{"compound": "InP", "system": "In_P defect, charge +2, spin 1, about C3v symmetry, nucleus: In with 3 P at 2.52 to 2.55 Å and 1 In at 2.85 Å, 2.85 Å from the atom with the most spin, mean of 3 alike", "method": "r²SCAN on HSE06 geometries", "remark": "the ground state is unsure; the isotropic part lacks core polarization; in a test radical the isotropic part was over 25% off the all-electron value", "¹¹⁵In isotropic hyperfine constant [MHz]": 55.4, "anisotropic ¹¹⁵In hyperfine interaction constant b (A∥ = a + 2b) [MHz]": 44.3}
{"compound": "sapphire (Al2O3)", "system": "Mg_Al–Zn_Al complex, charge 0, spin 1, about C1 symmetry, nucleus: Zn with 6 O at 1.92 to 2.24 Å, part of the defect, 2.24 Å from the atom with the most spin", "method": "r²SCAN on HSE06 geometries", "remark": "the isotropic part lacks core polarization", "isotropic hyperfine coupling constant of ⁶⁷Zn [MHz]": -43.3, "axial hyperfine parameter b(⁶⁷Zn) (where A∥ = a + 2b) [MHz]": -3.94}
{"compound": "tetragonal Hf0.75Zr0.25O2:Si (P42/nmc, Si at 3.12% of cations)", "system": "cell and ions relaxed to zero stress, single Hf23Zr8SiO64 SQS cell", "method": "GGA-PBEsol", "remark": "not checked against measurements; the tetragonal cell is distorted, and is tetragonal only on average", "shortest cell edge in the pseudocubic setting [Å]": 5.049, "intermediate pseudocubic lattice constant [Å]": 5.067, "max(a_pc, b_pc, c_pc) [Å]": 5.192}
{"compound": "Pt(PF3)4/Pt(111) adsorption system", "method": "r²SCAN+rVV10//rev-vdW-DF2", "remark": "the same calculation in rev-vdW-DF2 missed its lab check", "adsorption energy (negative values indicate binding) [eV]": -0.85, "formation energy w.r.t. Pt(s) + HF(g) + PH3(g) + H2(g) [eV]": -8.94}
{"compound": "alpha-TeO2", "space_group": "P41212", "system": "interstitial Zn, in the growth that favours it most, with chemical potentials relative to the elements of -1.99 eV for Zn", "method": "r²SCAN with HSE06 band edges", "remark": "a lower state may be missing; not checked against measurements", "ΔE_f(q = -1) with the Fermi energy at the VBM [eV]": 6.72, "ΔE_f(q = -2) with the Fermi energy at the VBM [eV]": 9.02}
{"compound": "4H-SiC", "space_group": "P63mc", "system": "C on Si's site next to S on C's site, 4H polytype, charge +1, spin 1/2, on the hexagonal site of C and the quasi-cubic site of Si, about Cs symmetry, nucleus: Si with 4 C at 1.87 to 1.89 Å, 2.61 Å from the atom with the most spin, mean of 2 alike", "method": "HSE", "remark": "the isotropic part lacks core polarization", "²⁹Si isotropic hyperfine coupling constant [MHz]": -53.7, "anisotropic ²⁹Si hyperfine constant b (A∥ = a + 2b) [MHz]": -2.75}
{"compound": "N migration (inward) at ZrSi2(021) (Si termination)", "system": "axes c < a < b, the most weakly bound atom of an adsorbed layer of 4.9 N atoms/nm² (3 per cell), with the others left on the surface, from its most stable site up to 2.58 Å deep to that 2.58 to 5.16 Å deep", "method": "BEEF-vdW on rescaled rev-vdW-DF2 geometries", "remark": "not checked against measurements; a lower route may have been missed", "overall activation energy (no ZPE) [eV]": 2.37}
{"compound": "(101)-oriented α-cristobalite SiO2 with 4.9 × 10¹⁴ surface NH2 groups/cm²", "system": "O atom (in C4H10AlO; bonded to C and Al; accepting an H bond from N) of the adsorbed product of the step N-H* + AlMe2(OiPr) → N-AlMe(OiPr)* + CH4, surface coverage 0.61 nm⁻²", "method": "r²SCAN ΔSCF on r²SCAN+rVV10 geometries", "remark": "not checked against measurements; one of several forms of this termination; the surface is metastable, as it has a lower form; the product may have lower forms", "BE(O 1s) − BE(O 1s of O bonded to C and Al in AlMe2(OiPr) gas) [eV]": -1.74, "initial-state part of the O 1s shift (relative to O bonded to C and Al in gaseous AlMe2(OiPr)) [eV]": -1.09, "final-state (screening) part of the O 1s shift (relative to O bonded to C and Al in gaseous AlMe2(OiPr)) [eV]": -0.65}
{"compound": "AlN(0001), with three F for every four top Al atoms", "system": "surface Al atom (bonded to 3 N and F; 1.8 Å below the adsorbate-free surface's top heavy atom; one of 2 alike) beside intact adsorbed PH3, coverage 1.00 per nm²", "method": "r²SCAN ΔSCF on r²SCAN+rVV10 geometries", "remark": "its lab check passed, but had no case like this; the slab has an unscreened polarization field; a bond of the surface opens", "core-hole screening contribution to the Al 2p3/2 BE shift relative to the substrate signal [eV]": 0.28}
{"compound": "amorphous mixed oxide of indium, gallium and zinc in the atomic proportions 2:1:1", "system": "O atom (bonded to 1 In, 1 Ga and 1 Zn; 2.27 Å from the defect) at an O vacancy with one H 2.2 Å away (charge -1; as H on metal; the missing O was bonded to 1 In and 2 Ga; the metals nearest to the vacant site are Ga at 1.0 Å, Ga at 1.8 Å, In at 2.7 Å, In at 3.0 Å and Zn at 3.4 Å)", "method": "LAK on r²SCAN geometries", "remark": "such values missed their lab check; a learned potential made the glass; metals trap two of the electrons, and in HSE06 such forms are almost never as stable as charge +1", "¹⁷O NMR quadrupolar coupling parameter C_Q [MHz]": 1.80}
{"compound": "the reaction SiH3CH3* → CH3* + SiH3* on Si-terminated tetragonal MoSi2(112) precovered with 4.0 PF3 per nm²", "system": "1.24 nm² cell", "method": "r²SCAN+rVV10//rev-vdW-DF2", "remark": "the same calculation in rev-vdW-DF2 missed its lab check on clean surfaces' barriers; the layer has a lower arrangement that the search missed; counts from the reactant's rearranged layer; the top may be too high, as its layer is in a higher form than the reactant's; the search may have missed a lower arrangement of the layer; the clean surface was searched harder than the layer; only an estimate, as no saddle converged; it binds differently on the clean surface", "E_TS(covered) − E_TS(clean), both relative to the gas phase [eV]": 0.88}
{"compound": "diamond cubic Si", "space_group": "Fd-3m", "system": "B on Si's site next to Se on Si's site, charge 0, spin 1/2, about Cs symmetry, nucleus: Se with 1 B at 2.38 Å and 3 Si at 2.51 to 2.54 Å, part of the defect, 2.53 Å from the atom with the most spin", "method": "PBEsol on HSE06 geometries", "remark": "probably depends on the cell's size; the isotropic part lacks core polarization; in a test radical the isotropic part was over 25% off the all-electron value", "isotropic ⁷⁷Se hyperfine coupling constant [MHz]": 1247, "uniaxial hyperfine parameter (A∥ − A_iso)/2 of selenium-77 [MHz]": 1.85}
{"compound": "oxidative reaction of H2O2 with the Si–H bond of the silicon model cluster SiH(SiH3)F–H in aqueous medium", "system": "explicit solvation by 3 extra waters, 1 molar etchant, oxidation in more than one elementary step", "method": "ωB97M-V/SMD//B3LYP-D4", "remark": "this method missed its lab check", "ΔE_el(separated reactants → reactant complex) [kJ/mol]": -28.2, "electronic energy of the first transition state (Si–O bond formation with hydrogen transfer) with respect to the isolated reactants [kJ/mol]": -6.3, "electronic energy of the adduct intermediate relative to the separated reactants [kJ/mol]": -6.7, "electronic energy of the second transition state relative to the separated reactants, H-O forms, Si-H breaks, O-O breaks and H transfer [kJ/mol]": 57.8, "ΔE_elec of the product complex vs. separated reactants [kJ/mol]": -479.2}
{"compound": "interstitial La atom in Si-rich hydrogenated amorphous silicon nitride (a-SiN:H) containing 13 at.% H", "system": "mean of per-cell minimum-energy sites", "method": "PBEsol on r²SCAN geometries", "remark": "not checked against measurements; the glass is a bond-switching model", "E(3+/1+) - E_VBM [eV]": 0.17}
{"compound": "Cl_i in a-In-Zn-O (In:Zn = 1:3)", "system": "at a site where it rests at charge -1 as a chloride ion, with Cl bonded to Zn at 2.43 Å, Zn at 2.71 Å, Zn at 2.72 Å, In at 2.79 Å, Fermi level at the conduction band minimum, against ½Cl2", "method": "r²SCAN", "remark": "a learned potential made the glass; not checked against measurements; one site in one model; includes a lasting rearrangement of the glass", "formation energy in charge state -1 [eV]": -0.29}
{"compound": "interfacial Mo at coincident Rh(111)/TiN(001)", "system": "areal solute density 1/1.00 nm⁻², commensurate 16:11 surface cells, θ = 4.3°, ε(TiN) = 2.4%, -0.8%", "method": "GGA-PBEsol", "remark": "not checked against measurements; an idealized interface, with no sites tried inside the TiN", "E_seg,min (from a bulk Rh substitutional site, negative if bound) [eV]": -0.15}
{"compound": "tetragonal BaTiO3", "space_group": "P4mm", "system": "K on Ti's site", "method": "DD-RSH-CAM", "remark": "the perfect host is probably unstable at 0 K", "max. stable charge state q [e]": 1, "minimum stable charge q_min [e]": -3}
{"compound": "originally bare Cu2O(111) in which 0.8 O per nm² were replaced by 2 Cl apiece", "system": "surface unit cell of 1.24 nm²", "method": "r²SCAN+rVV10", "remark": "a rebuilt layer, which a real surface needn't reach; from a provisional projection; its electronic state is in doubt", "⟨ICOHP⟩ of Cl–Cu bonds, added Cl bound to 2 Cu [eV]": -2.29, "mean ICOBI per Cl–Cu bond, added Cl with 2 Cu neighbours": 0.34}
{"compound": "Mg on Al's site near the interface of amorphous Al2O3 on amorphous InGaZnO4", "system": "0.5 Å into the amorphous Al2O3 from interface 2, at a site bonded to 4 O", "method": "TASK", "remark": "one site in one model; the glass itself may hold the carrier; involves a charge at which the stack's own anions bond to each other; the same calculation in HSE06 missed its lab check", "+1/-1 trap level above the valence band edge of amorphous InGaZnO4 [eV]": 0.15}
{"compound": "TiN", "space_group": "Fm-3m", "system": "ordered alloy with Co substituting for 1 of 8 Ti atoms, neutral Ti7CoN8 cell of symmetry Fm-3m, in tension along [100], other stresses relaxed", "method": "RPBE", "σ_true (tension, ε = 1%) [GPa]": 4.06, "σ_true (tension, ε = 2.5%) [GPa]": 9.35, "σ_true (tension, ε = 5%) [GPa]": 16.3, "σ_true (tension, ε = 7.5%) [GPa]": 21.3, "σ_true (tension, ε = 10%) [GPa]": 24.3, "σ_true (tension, ε = 12.5%) [GPa]": 25.8}
{"compound": "m-HfO2", "system": "Ba_Hf–F_O complex, charge 0, spin 1/2, on the O site with 3 Hf at a mean 2.08 Å, about C1 symmetry, nucleus: Hf with 7 O at 1.98 to 2.36 Å, 2.27 Å from the atom with the most spin", "method": "DD-PBE0 on HSE06 geometries", "remark": "this charge is never the stable one", "site spin magnetisation (Voronoi-cell integration) [electrons]": -0.012}
{"compound": "MgO", "system": "Al_Mg–H_i complex, charge +1, spin 1/2, about Cs symmetry, nucleus: Al with 6 O at 1.89 to 1.99 Å, part of the defect, 3.5 Å from the atom with the most spin", "method": "HSE", "remark": "this charge is never the stable one; the isotropic part lacks core polarization", "smallest-magnitude principal component of A(²⁷Al) [MHz]": 7.69, "intermediate-magnitude principal value of the ²⁷Al hyperfine tensor [MHz]": 8.07, "largest-magnitude principal value of the ²⁷Al hyperfine tensor [MHz]": 11.0}
{"compound": "reaction SiH3N(CH3)2* → N(CH3)2* + SiH3* on Ru/Si-terminated CsCl-type RuSi(110) precovered with 7.2 Cl per nm²", "system": "0.97 nm² surface supercell", "method": "harmonic transition-state theory on rev-vdW-DF2", "remark": "this method missed its lab check on clean surfaces' barriers; the surface itself rearranges; the layer rearranges into a higher form than its reference, and a lower one may exist; the barrier may be too high, as the path starts above the reactants' lowest state; only an estimate, as no saddle converged; may be too fast, as any rise to the separated fragments isn't counted", "base-10 logarithm of the forward reaction rate constant in s⁻¹ at 200 °C": -19.3, "base-10 logarithm of the forward reaction rate constant in s⁻¹ at 300 °C": -14.0, "base-10 logarithm of the forward reaction rate constant in s⁻¹ at 400 °C": -10.2}
{"compound": "isolated Si adatom on Nb(100)", "method": "transition-state theory on r²SCAN+rVV10", "remark": "this method missed its lab check on barriers; the prefactor is assumed, and may be tenfold off", "surface exchange rate per path for the adatom at 25 °C [s⁻¹]": 9.3e-22, "surface exchange rate per path for the adatom at 100 °C [s⁻¹]": 6.1e-15, "surface exchange rate per path for the adatom at 250 °C [s⁻¹]": 3.7e-07, "surface exchange rate per path for the adatom at 400 °C [s⁻¹]": 0.0075}
{"compound": "Bi at the Mo(110)/Ru(0001) coincidence interface", "system": "A = 1.05 nm² per solute, coincidence lattice of 15:16 surface meshes, azimuthal rotation 24.7°, Ru strained by 3% and 0.9%", "method": "RPBE", "remark": "not checked against measurements; an idealized interface, with no sites tried inside the Ru", "E_seg,min (from a bulk Mo substitutional site, negative if bound) [eV]": -0.80}
{"compound": "cristobalite-like GeSe2", "space_group": "I-42d", "system": "K_i defect", "method": "DD-RSH-CAM", "remark": "this charge state isn't settled", "d_min(K–Se), q = -1 [Å]": 2.89, "d_min(K–Se), q = -3 [Å]": 2.96}
{"compound": "unfunctionalized NiAl(110)", "system": "ordered monolayer of the phosphonic acid C10H6F17O3P (R-PO(OH)2 → RPO3* + H2, R = 1H,1H,2H,2H-perfluorodecyl), areal density 3.46 nm⁻², 2-molecule supercell", "method": "r²SCAN+rVV10 on rev-vdW-DF2 geometries", "remark": "not checked against measurements", "grafting energy per molecule from the vapour onto the ungrafted surface (favourable when negative) [eV]": -3.04, "work function Φ of the uncoated substrate [eV]": 4.87}
{"compound": "an extra F atom in amorphous W2C", "system": "in one cell, at the highest saddle of the easiest endless path, with nearby atoms W 1.98, W 2.07, W 2.11 Å away, without zero-point energy", "method": "PBEsol on rescaled r²SCAN geometries", "remark": "not checked against measurements; the search's rougher settings may have chosen the wrong site or path; the chain of hops may not join up in DFT; for H in metallic glasses such barriers are mostly above the measured ones; a learned potential made the glass", "permeation activation energy E_P per atom with respect to F2 gas [eV]": 1.15}
{"compound": "perovskite BaTiO3 with 4 Na for Ba and 4 Ta for Ti in 8 formula units", "system": "one quasi-random cell, stress-free, space group Cc, pseudocubic axes a ≤ b ≤ c, single domain at 0 K and fixed strain", "method": "GGA-PBEsol", "remark": "the same calculation in r2SCAN+rVV10 missed its lab check; the cell is polar, so this may be a frozen ferroelectric's response", "ε_r along a between E = −1 and +1 MV/cm": 113, "electric-field-induced polarisation at 1 MV/cm along the stiffer of the ±a directions [μC/cm2]": 8.39, "stored energy density at 1 MV/cm along a (stiffer field polarity) [J/cm³]": 3.84, "a-axis polarisation induced by a field of 1 MV/cm in the more polarisable sense [μC/cm2]": 11.51, "stored energy density ∫E dP from 0 to 1 MV/cm along a, in the softer sense [J/cm³]": 5.42}
{"compound": "a free-standing (101) film of 6 cation layers cut from tetragonal (P42/nmc) Hf0.5Zr0.5O2", "system": "indexed on a 3.6 × 3.6 × 5.2 Å cell, Hf and Zr in alternate planes, bare, doped with 1 Ta for Hf and 1 N for O per 45 Å² cell, dopants in the middle layers", "method": "r²SCAN+rVV10", "remark": "not checked against measurements; the doped film is only metastable", "mean change on doping in the bond vectors of cation layer 1, counted from the surface, mean of both faces [Å]": 0.14, "mean change on doping in the bond vectors of cation layer 2, counted from the surface, mean of both faces [Å]": 0.11, "mean change on doping in the bond vectors of cation layer 3, counted from the surface, mean of both faces [Å]": 0.10}
{"compound": "amorphous mixed oxide of indium, gallium and zinc in the atomic proportions 10:1:1", "system": "In atom (neighbours O at 2.10, 2.17, 2.24 and 2.35 Å; nearest metal In at 3.16 Å; 2.08 Å from the defect) with the most spin in its sphere at an O vacancy holding one H (charge 0; as H on metal; the missing O was bonded to 2 In and 1 Ga; nearest metals In at 2.1 Å, Ga at 2.2 Å, In at 2.4 Å, Zn at 3.8 Å and In at 3.9 Å)", "method": "LAK on r²SCAN geometries", "remark": "not checked against measurements; a learned potential made the glass; it may ionize in a larger cell; the isotropic part lacks core polarization; this form is never the stable one in HSE06", "¹¹⁵In isotropic hyperfine coupling constant [MHz]": 5300, "principal ¹¹⁵In hyperfine coupling constant of least magnitude [MHz]": 5208, "principal ¹¹⁵In hyperfine coupling constant of intermediate magnitude [MHz]": 5211, "largest-magnitude principal value of the ¹¹⁵In hyperfine tensor [MHz]": 5480}
{"compound": "intermediate of the gas-phase oxidative addition Ir(acac) + CH4 → IrH(acac)(CH3)", "system": "singlet, with both the old and the new bonds; acac: acetylacetonate", "method": "ωB97M-V//ωB97X-D3(BJ)", "remark": "not checked against measurements", "relative enthalpy at 298 K (vs. separated reactants) [kJ/mol]": -76.6}